Simulation summary

According to MACE-MPA-0 (machine-learned potential), calcium ferrite-type Sc2SrO4 has a lowest optical phonon frequency at Γ (imaginary shown as negative) of 84.17 1/cm.